Simulation summary

compound & symmetry & case & method & result & experiment \\
\hline
tetragonal barium tin nitride BaSnN₂ & P4/nmm & - & DFT (r2SCAN) & a-axis length 4.110 Å; c 8.471 Å; ρ 6.594 g/cm³; mean distance to the closest neighbouring atom 2.228 Å & - \\
magnesium aluminate spinel & - & -1.5% uniaxial deformation along [111] & DFT (r2SCAN) & a-axis length 8.054 Å; ρ 3.618 g/cm³; mean distance to the closest neighbouring atom 1.911 Å; minimum first-shell distance around Mg 1.921 Å; first-shell Mg bond distance (max.) 1.935 Å; ⟨ε⊥⟩ 0.302 % & unstrained MgAl2O4 (spinel, Fd-3m): a = 8.08 Å (299 K, X-ray diffraction), density = 3.6 g/cm³ (298 K) \\
tetragonal magnesium cadmium zinc oxide Mg₂CdZnO₄ & P4̄m2 & - & DFT (r2SCAN) & a-axis length 3.308 Å; c 9.391 Å; ρ 4.692 g/cm³; mean distance to the closest neighbouring atom 2.002 Å; minimum first-shell distance around Mg 1.972 Å; first-shell Mg bond distance (max.) 1.972 Å & - \\
Ba2LaTaO6 & C2/m & - & hybrid DFT (HSE06) & a-axis length 10.51 Å; lattice constant b 6.088 Å; c 6.149 Å; ρ 7.125 g/cm³; mean distance to the closest neighbouring atom 2.176 Å; lattice angle β of the conventional cell 125.1 degrees & - \\
orthorhombic Al₄As₃Sb & Pmm2 & - & DFT (r2SCAN) & a-axis length 4.102 Å; lattice constant b 8.214 Å; c 5.796 Å; ρ 3.864 g/cm³; mean distance to the closest neighbouring atom 2.487 Å; minimum first-shell distance around Al 2.451 Å & - \\
LaAg2Al2 & I4/mmm & at 1.5 GPa & DFT (r2SCAN) & a-axis length 4.504 Å; c 10.42 Å; ρ 6.423 g/cm³; mean distance to the closest neighbouring atom 2.751 Å; minimum first-shell distance around Al 2.548 Å; first-shell Al bond distance (max.) 2.615 Å & - \\
tetragonal zircon BVO & - & - & DFT (r2SCAN) & a-axis length 7.310 Å; c 6.453 Å; ρ 6.240 g/cm³; mean distance to the closest neighbouring atom 1.830 Å & a = 7.3, c = 6.457 Å (zircon), density = 6.25 g/cm³ (dreyerite, X-ray) \\
rhombohedral aluminum monotelluride (AlTe) & R3m & - & r²SCAN+D3(BJ) & a-axis length 4.077 Å; c 26.04 Å; ρ 4.108 g/cm³; mean distance to the closest neighbouring atom 2.613 Å; minimum first-shell distance around Al 2.554 Å; first-shell Al bond distance (max.) 2.672 Å & - \\